Computed values

HSE06@PBE gives orthorhombic Al2SbPO8 in No. 16 (on the lattice of Al2BiPO8) a calculated smallest direct gap of 4.332 eV.